First-principles data

Task: estimate the r2SCAN+rVV10 result for the etch step (*O)3SiCl + HCl(g) + H2O(g) → (*O)2SiCl2 + *OH + H2O(g) (HCl breaking the Si-O back bond, with H2O as the proton's relay) on hydroxylated (101) face of α-cristobalite (SiO2) bearing 4.9 Q³ silanols per nm² (1.63 nm² surface cell).
Answer: zero-point correction to the transition-state energy (relative to the separated reactants) 0.16 eV and zero-point correction to the reaction energy (from the separated reactants to the separated products) 0.12 eV

Q: What does r2SCAN give for an O atom (bonded to 2 Ga and 1 Zn; 2.40 Å from the defect) at an O vacancy holding one H (charge -1; as H on metal; the missing O was bonded to 3 Ga and 1 Zn; nearest metals Ga at 1.6 Å, Ga at 1.7 Å, Ga at 2.3 Å, Zn at 2.6 Å and Ga at 3.4 Å) in non-crystalline Ga-Zn oxide of metal composition Ga:Zn = 5:1 (remark: not checked against measurements; a learned potential made the glass; metals trap two of the electrons; without the cell's charged background, about 0.2 eV higher per unit of positive charge; with the core hole its sign may differ)?
A: The initial-state O 1s binding-energy shift (relative to its element's mean in the defect-free film) is -0.53 eV and the initial-state O 1s binding-energy shift (relative to the same atom without the defect) is -0.15 eV.

Task: estimate the r2SCAN+rVV10 on rev-vdW-DF2 geometries result for an ordered monolayer of the phosphonic acid C11H23O3P (R-PO(OH)2 → RPO3H* + ½ H2, R = undec-10-enyl) on clean Ir(111) single-crystal surface (5.24 molecules per square nanometre, with 1 in the computational cell) (remark: not checked against measurements; a thicker slab probably binds a little more strongly).
Answer: reaction energy per molecule (from the uncoated surface and the gas, negative if favourable) -2.28 eV

Task: estimate the LAK on r2SCAN geometries result for a metal with a share of the trapped electrons at an O vacancy holding one H (charge -1; with two electrons trapped on metals) in a-InGaZnO4 obtained at a quenching rate of 270 K ps⁻¹ (remark: such values missed their lab check, which had only other elements; a learned potential made the glass; most sites may ionize in a larger cell; some sites aren't minima in HSE06; most sites include a lasting rearrangement of the glass; most sites are probably less stable than at charge +1).
Answer: size of the quadrupole coupling C_Q of ¹¹⁵In (mean over 28 sites where that is In) 316 MHz, size of the quadrupole coupling C_Q of ¹¹⁵In (lowest of 28 sites where that is In) 97 MHz, size of the quadrupole coupling C_Q of ¹¹⁵In (highest of 28 sites where that is In) 573 MHz, scatter (1σ) of the size of the quadrupole coupling C_Q of ¹¹⁵In (over 28 sites where that is In) 110 MHz, size of the quadrupole coupling C_Q of ¹¹⁵In (mean over the 10 sites where it's bonded to 3 O) 345 MHz and size of the quadrupole coupling C_Q of ¹¹⁵In (mean over the 9 sites where it's bonded to 4 O) 271 MHz

Q: What does CCSD(T)//ωB97X-D3(BJ) give for the gas-phase dissociative ionization e⁻ + PdCp(allyl) → Pd(allyl)⁺ + Cp + 2 e⁻ (remark: not checked against measurements)?
A: The thermochemical threshold energy at 0 K is 9.76 eV.

Q: What does r2SCAN on HSE06 geometries give for a Hg_{Ga} center in beta-Ga2O3 (C2/m) (charge +1, spin 1, on the Ga site with 6 O at a mean 2.00 Å, about Cs symmetry, nucleus: Ga with 6 O at 1.92 to 2.08 Å, 3.14 Å from the atom with the most spin, mean of 2 alike)?
A: The quadrupole coupling eQVzz/h of ⁶⁹Ga is 5.16 MHz and the net spin on the atom (in its Voronoi cell) is -0.003 electrons.

Q: What does r2SCAN+rVV10 give for the Mo(110)/wz-Al0.67Sc0.33N(0001)/Mo(110) heterostructure under short-circuit conditions (8 cation planes thick, ordered alloy with zigzag chains of the rarer cation, bcc Mo strained to fit the film, abrupt single-domain model, with Nb in place of the metal of the electrode's first plane at its top interface, polarized toward the top interface, at the interface that the polarization points toward) (remark: not checked against measurements)?
A: The areal density of contacts from the film's Al to the electrode's Nb is 14.5 per nm², the shortest length of contacts from the film's Al to the electrode's Nb is 2.91 Å, the mean length of contacts from the film's Al to the electrode's Nb is 3.06 Å, the areal density of contacts from the film's Sc to the electrode's Nb is 16.9 per nm², the shortest length of contacts from the film's Sc to the electrode's Nb is 2.98 Å and the mean length of contacts from the film's Sc to the electrode's Nb is 3.61 Å.

Q: What does rev-vdW-DF2 with spin-orbit coupling give for a stack of 6 WSe2 monolayers in AbA BcB CaC BcB CaC AbA order (stacking listed bottom to top, anions in uppercase) (remark: not checked against measurements)?
A: The share of the valence band maximum on layer 6 from the bottom is 99 %, the conduction band minimum relative to the vacuum above (at 0.56 of the way from Γ to K) is -4.219 eV, the share of the conduction band minimum on layer 1 from the bottom is 14 %, the share of the conduction band minimum on layer 2 from the bottom is 24 %, the share of the conduction band minimum on layer 3 from the bottom is 22 % and the share of the conduction band minimum on layer 4 from the bottom is 25 %.

Task: estimate the r2SCAN on r2SCAN+rVV10 geometries result for a C atom (in C9H21O3Ti; bonded to H, O and 2 C; one of 3 alike) of the adsorbed product of the step O-H* + Ti(OiPr)4 → O-Ti(OiPr)3* + iPrOH on hydroxylated bixbyite In2O3(111), with 3.4 bridging OH per nm² (coverage 0.56 per nm²) (remark: the product may have lower forms).
Answer: Bader charge of C (ground state) 0.50 e, Bader charge of C (with the core hole, counting its charge) -0.59 e, adsorbate's gain of Bader electrons with the core hole (which overstates the charge transfer) 0.15 and range of the initial-state C 1s shifts over the like atoms (highest less lowest) 0.52 eV

Task: estimate the ωB97X-D3(BJ) result for the gas-phase conversion of Pt(CH3)2(CO)2 to Pt(NH2NH)(CH3)(CO)2 via protonolysis by N2H4 with release of CH4.
Answer: Pt-N distance (new bond in the first product) 1.97 Å, Pt-N Mayer bond order (new bond in the first product) 0.86, Hirshfeld charge on the Pt in the first product 0.30 e, H-C distance (new bond in the second product) 1.10 Å and H-C Mayer bond order (new bond in the second product) 1.00

Task: estimate the rev-vdW-DF2 result for an ordered monolayer of the sulfonic acid C10H5F17O3S (R-SO3H → RSO3* + H*, R = 1H,1H,2H,2H-perfluorodecyl, H* on a surface anion) on uncoated MgO(100) substrate (3.25 molecules per square nanometre, with 2 in the computational cell) (remark: not checked against measurements).
Answer: reaction energy per molecule (from the uncoated surface and the gas, negative if favourable) -2.69 eV and reaction energy per area (from the uncoated surface and the gas, negative if favourable) -8.7 eV/nm²

Task: estimate the r2SCAN+rVV10 result for wurtzite ZnS containing 41.7 at.% magnesium relative to total cations (stress-free, Zn28Mg20S48 SQS supercell, one configuration) (remark: not checked against measurements).
Answer: electromechanical coupling kt² 1.9 %

Q: What does one-shot HSE06 on r2SCAN+rVV10 orbitals and geometries give for an unsupported (010) nanosheet comprising 6 cationic layers of m-ZrO2 (P21/c) (1 × (2 N replacing 3 O) per surface in a 27 Å² cell) (remark: not checked against measurements; the k-mesh can miss a band edge)?
A: The ionisation energy (mean of both faces) is 6.12 eV and the electron affinity (mean of both faces) is 2.42 eV.

Q: What does r2SCAN give for TiB2 (P6/mmm) (AlB2 prototype, fully relaxed shear in the (0001)[1-100] slip system) (remark: not checked against measurements)?
A: The engineering shear strain at the peak stress is 31.5 %.

Q: What does r2SCAN ΔSCF give for a Ti atom (bonded to 1 C at 2.08 Å, 4 Al at 2.77 to 2.92 Å and 4 Ti at 2.88 to 2.98 Å; 3.3 Å from the defect's centre; 4.1 Å into the electrode from the electrode's outer plane) at Cl on C's site (0.8 Å into the electrode from the electrode's outer plane) in a stack of monoclinic HfO2(001) between Ti3AlC(001) electrodes (remark: atoms' shifts narrowly missed their lab check; one small model of the interface; includes a wider rearrangement of the stack; the stack's own moments are left out)?
A: The core-level Ti 2p binding-energy shift (relative to the same atom without the defect) is -0.16 eV.

Q: What does PBEsol give for the band of the rock of CH3 bonded to N (mixed with the antisymmetric N-C stretch of CH3 bonded to N; the 4th highest in wavenumber of 4 such; one mode per cell) at the reacting site before the step NMe2* + H* → HNMe2 (earlier: HNMe2 dissociates at a bond to H) on bare Mo(110) (1.1 nm² cell) (remark: not checked against measurements)?
A: The infrared intensity (per cell, field normal to the surface) is 0.0 km/mol.

Task: estimate the r2SCAN+rVV10 on rev-vdW-DF2 geometries result for an ordered monolayer of the thiol C6H6S (R-SH → RS* + ½ H2, R = phenyl) on bare Ni(111) (3.85 molecules per nm², 2 per cell) (remark: not checked against measurements; a ring has leant over, and binds through its carbons).
Answer: reaction energy per molecule (from the uncoated surface and the gas, negative if favourable) -2.22 eV

Task: estimate the r2SCAN result for an O atom (bonded to 1 In and 2 Ga at 1.79 to 2.02 Å) in amorphous In-Ga oxide (In:Ga = 1:5) (defect-free, quenched sample 3) (remark: such values missed their lab check; a learned potential made the glass).
Answer: quadrupole coupling C_Q of ¹⁷O 5.82 MHz and field-gradient asymmetry η 0.16

Task: estimate the r2SCAN result for the (H_{i} + H_{i}) complex in bromellite (BeO) (charge 0, C3v symmetry, local vibrational mode: the 2nd highest of 3, mainly a rattling of the whole H2 molecule, 2-fold degenerate).
Answer: share of the mode's kinetic energy (on one of the defect's two H) 0.79 and share of the mode's kinetic energy (on the other of the defect's two H) 0.13

Q: What does PBEsol give for the band of the symmetric Mo-O stretch of O bonded to Ga and Mo (one mode per cell) at the reacting site after the step MoO2Cl2 → MoO2Cl* + Cl* on bare GaAs(110) (1.4 nm² cell) (remark: not checked against measurements; the product may have lower forms; rough, from few k-points)?
A: The infrared intensity (per cell, summed over both in-plane directions) is 720 km/mol.

Q: What does HSE06 give for Ca on Y's site next to interstitial H in cubic Y2O3 (Ia-3) (charge -1, spin 1/2, on the Y site with 6 O at a mean 2.28 Å, about C1 symmetry, nucleus: H with 1 O at 2.09 Å and 4 Y at 2.32 to 2.58 Å, part of the defect and with the most spin) (remark: this charge is never the stable one)?
A: The principal ¹H hyperfine value (smallest in size) is 1043 MHz, the principal ¹H hyperfine value (middle in size) is 1047 MHz and the principal ¹H hyperfine value (largest in size) is 1050 MHz.

Q: What does DD-r2SCAN give for Si on La's site next to Si on La's site in hexagonal La2O3 (P-3m1) (in its lowest form at each charge) (remark: not checked against measurements)?
A: The lowest principal value of the elastic dipole (positive if it expands the crystal) (charge 0) is -18.1 eV, the middle principal value of the elastic dipole (positive if it expands the crystal) (charge 0) is -14.5 eV and the highest principal value of the elastic dipole (positive if it expands the crystal) (charge 0) is 0.6 eV.

Task: estimate the RPBE on r2SCAN geometries result for an Y_{Ir} center in IrSi (Pnma) (remark: not checked against measurements).
Answer: solution energy (against bulk Y and bulk Ir) 0.99 eV

Q: What does r2SCAN give for an O_{N} center in wurtzite AlN (overall spin moment 0 μB when the defect charge is +1, 1 μB when it is 0) (remark: one charge is never the lowest (negative U); from an extrapolated curve; such barriers missed their lab check, and real ones can be far lower)?
A: The classical capture barrier from the configuration-coordinate curves (electron capture at charge +1) is 0.22 eV, the Marcus capture barrier (electron capture at charge +1) is 0.25 eV and the Marcus capture barrier (hole capture at charge 0) is 2.00 eV.